NF3 on fluorinated β-phase Ga2O3(010) with terminal and bridging F densities of 2.9 and 8.7 nm⁻², molecular adsorbate, areal density 0.73 nm⁻² by r²SCAN+rVV10 (remark: the surface is metastable, as it has a lower form) -> shortest interfacial N-Ga bond, adsorbate N to substrate Ga 2.33 Å, largest change in F-N bond length on adsorption -0.027 Å
atomic N adsorbed on GaN(0001), with H on three in four of the top Ga atoms, coverage 0.95 per nm² by r²SCAN+rVV10 (remark: the slab has an unscreened polarization field; at best metastable, as a reacted form is lower in r2SCAN+rVV10; a bond of the surface opens) -> shortest interfacial N-Ga bond, adsorbate N to substrate Ga 1.93 Å, minimum N_ads–N_surf bond length 1.41 Å